Relaxed structures from a DFT study of the etch step HBr(g) → Br (on 2 W) + H (on 1 W) (HBr splitting its H-Br bond, starting over W and N) on bare tetragonal W2N(001), of the β-Mo2N type

They can include metastable forms and reference structures, such as a clean host or a free molecule. Learned potentials proposed many of the starting structures, and made any amorphous part.

A slab (BrHN32W64), relaxed in r2SCAN+rVV10 with the first 48 atoms held:
98
Lattice="12.1025 0 0 0 12.1025 0 0 0 22.5" pbc="T T F"
W 3.026 0 6
W 9.077 0 6
W 0 3.026 6
W 6.051 3.026 6
W 3.026 6.051 6
W 9.077 6.051 6
W 0 9.077 6
W 6.051 9.077 6
N 4.538 1.513 6.143
N 10.59 1.513 6.143
N 1.513 4.538 6.143
N 7.564 4.538 6.143
N 4.538 7.564 6.143
N 10.59 7.564 6.143
N 1.513 10.59 6.143
N 7.564 10.59 6.143
W 0 0 6.286
W 6.051 0 6.286
W 3.026 3.026 6.286
W 9.077 3.026 6.286
W 0 6.051 6.286
W 6.051 6.051 6.286
W 3.026 9.077 6.286
W 9.077 9.077 6.286
W 1.513 1.513 7.96
W 7.564 1.513 7.96
W 4.538 4.538 7.96
W 10.59 4.538 7.96
W 1.513 7.564 7.96
W 7.564 7.564 7.96
W 4.538 10.59 7.96
W 10.59 10.59 7.96
N 3.026 0 8.103
N 9.077 0 8.103
N 0 3.026 8.103
N 6.051 3.026 8.103
N 3.026 6.051 8.103
N 9.077 6.051 8.103
N 0 9.077 8.103
N 6.051 9.077 8.103
W 4.538 1.513 8.246
W 10.59 1.513 8.246
W 1.513 4.538 8.246
W 7.564 4.538 8.246
W 4.538 7.564 8.246
W 10.59 7.564 8.246
W 1.513 10.59 8.246
W 7.564 10.59 8.246
W 6.072 0.024 10.008
N 7.555 1.516 10.019
N 1.514 1.512 10.07
W 3.05 3.021 10.148
N 4.545 4.533 10.08
N 10.582 4.537 10.082
W 6.056 6.038 10.141
W 0.001 6.052 10.134
N 1.523 7.578 10.085
N 7.563 7.56 10.077
W 9.079 9.072 10.139
N 4.56 10.61 10.077
N 10.585 10.594 10.076
W 12.097 12.096 10.139
W 9.045 2.999 10.159
W 3.049 9.092 10.17
W 3.023 0.004 10.34
W 0.001 3.027 10.332
W 9.071 6.047 10.344
W 3.022 6.055 10.342
W 6.032 9.082 10.344
W 12.096 9.076 10.34
W 9.062 0.021 10.352
W 6.077 3.029 10.375
W 7.546 10.597 11.949
W 4.515 1.411 11.984
W 10.61 1.514 11.975
W 1.509 4.543 11.97
W 7.568 4.563 11.986
W 4.544 7.54 11.983
W 10.593 7.56 11.969
W 1.46 10.589 11.953
W 1.496 1.556 12.07
W 10.609 4.547 12.081
W 4.512 4.553 12.085
W 1.493 7.554 12.087
W 7.55 7.601 12.081
W 4.412 10.553 12.122
W 10.552 10.59 12.078
N 6.098 12.086 12.097
W 7.658 1.585 12.177
N 3.025 3.029 12.347
N 12.101 0.004 12.352
N 9.13 3.073 12.379
N 6.059 6.048 12.358
N 12.098 6.048 12.364
N 2.975 9.026 12.389
N 9.08 9.068 12.36
H 7.573 1.5 13.914
Br 4.005 12.084 14.28
